First-principles data

Within HISS, an N dangling bond (backed by two Si) with added H near the interface of Si3N4 on Si(001) (3.3 Å into the amorphous Si3N4 from interface 2) (remark: one site in one model; a lower structure may be missing; not checked against measurements) is found to have a reaction energy ΔE for passivation with a reservoir of H2 molecules (Fermi level in the middle of the silicon band gap, negative when exothermic) of -1.88 eV.
Within PBEsol, randomly distributed substitutional Nb on Sc sites in ScAl3 in No. 221 (c = 2.9/100 per lattice site, or 12% relative to Sc sites only) is found to have a d_min(Nb–Nb) of 4.05 angstrom, a minimum interatomic distance r_min for Nb-Sc pairs of 4.02 angstrom, a minimum interatomic distance r_min for Nb-Al pairs of 2.82 angstrom, a d_min(Sc–Sc) of 4.02 angstrom, a minimum interatomic distance r_min for Sc-Al pairs of 2.85 angstrom and a d_min(Al–Al) of 2.81 angstrom.
Ta diffusion along the coincidence interface of Ru(0001) with N-terminated TiN(111) (matched at 16:13 surface cells, rotated by 13.9°, TiN strained by 0.3% and 0.3%) was studied in PBEsol (remark: the same calculation in r2SCAN missed its lab check; an idealized interface), where its energy change on segregation from the lowest-energy site in bulk Ru (negative if energetically favourable) equals -1.98 eV.
Within r2SCAN+rVV10 on rescaled rev-vdW-DF2 geometries, one scandium atom incorporated on the nickel sublattice of NiAl at 1.4 Å below the aluminum-terminated (100) face (remark: the same calculation in rev-vdW-DF2 missed its lab check on pure metals; the clean slab may be magnetic; metastable, as a structure with a displaced host atom lies lower) is found to have a formation energy of substitutional Sc on the Ni site, referenced to solid Sc and ferromagnetic solid Ni of 1.58 eV.
the gas-phase dissociative electron attachment e⁻ + GeCl3(NMe2) → GeCl3 + NMe2⁻ was studied in CCSD(T)//ωB97X-D3(BJ) (remark: not checked against measurements), where its 0 K thermochemical limit for the reaction equals 2.74 eV.
Within rev-vdW-DF2, the surface reaction Ru(acac)3(ads) → Ru(acac)2(ads) + acac(ads) on Ru(0001) at an initial Al coverage of 13.2 nm⁻² (1.59 nm² cell, acac: acetylacetonate) (remark: this method missed its lab check on clean surfaces' barriers; the surface itself rearranges; the search may have missed a lower arrangement of the layer; DFT didn't follow the whole path) is found to have a transition-state energy relative to the adsorbed reactant of 0.36 eV and a saddle-point energy with respect to the gaseous reactant of -2.23 eV.
the gas-phase silylation Mo(CH2CHCH2)Cp(CO)2 + Si2Cl6 → Mo(SiCl3)Cp(CO)2 + SiCl3CH2CHCH2 was studied in ωB97X-D3(BJ) (remark: an atom bridges the metal and another atom in the product), where its new Mo–Si bond length in the first product equals 2.36 angstrom, its Mayer bond order of the new Mo-Si bond in the first product equals 0.98 and its Hirshfeld partial charge on the Mo atom of the first product equals 0.26 e.
gas-phase ligand exchange between ReF6 and AlH(CH3)2 to form ReHF5 and Al(CH3)2F was studied in r2SCAN-D4//ωB97X-D3(BJ) (remark: not checked against measurements; strong spin-orbit coupling is left out), where its H(TS) − H(separated reactants) at 298 K, doublet path, step 1 of 2 equals -23.6 kJ/mol.
Within rev-vdW-DF2, an ordered monolayer of the phosphonic acid C11H25O3P (R-PO(OH)2 → RPO3H* + ½ H2, R = undecyl) on bare Ag(111) (4.63 molecules per nm², 1 per cell) (remark: this kind of calculation missed its lab check) is found to have a coating thickness t (highest atom of the surface before coating to highest atom of the monolayer, H ignored) of 14.5 angstrom.
Vacancy-assisted Ti migration in ZrSi2 in No. 63 (Zr-site substitution with a V_Zr partner, c < a < b setting) was studied in PBEsol on r2SCAN geometries (remark: not checked against measurements; activation energies built on it missed their lab check), where its E_m in the (010) plane equals 5.36 eV, its E_m (3D), upper bound equals 5.99 eV and its highest saddle-point energy for solute jumps, relative to the most stable solute–vacancy pair equals 5.36 eV.
Within PBEsol ΔSCF on r2SCAN+rVV10 geometries, a C atom (bonded to H and 2 C, and to 3 Mo of the surface) of intact adsorbed Ru(EtCp)2 on pristine Mo(110) (surface coverage 0.89 nm⁻²) (remark: its lab check passed, but had no case like this; partly dissociated, with a bond stretched by over 18%) is found to have a C 1s core-level binding energy relative to E_F (calibrated against one experimental peak) of 284.64 eV.
Within rev-vdW-DF2, Ta(CH3)3Cl2* dissociation to Ta(CH3)3Cl* + Cl* on the (10-12) face of Si-terminated TaSi2 carrying 6.5 CH3 per nm² (slab cell with a surface area of 1.53 nm²) (remark: this method missed its lab check on clean surfaces' barriers; the saddle has no imaginary mode on a rigid slab; the surface itself rearranges; the layer rearranges into a higher form than its reference, and a lower one may exist; it binds differently on the clean surface) is found to have a change in transition-state energy from the clean surface, with both energies relative to the gas of 2.34 eV.